Computed values

formula  symmetry  method  result
YPd5Ga  P4/mmm  PET-OMAD-S (machine-learned potential)  mean atomic volume 16.5 Å³ per atom
VPt2Se4Te2  C2/m  rVV10  density of electronic states g(E) within roughly 0.2 eV on either side of the Fermi level 0.571 states/eV per atom; spin polarisation near the Fermi level 62.77 %; maximum site-projected spin moment 1.555 μB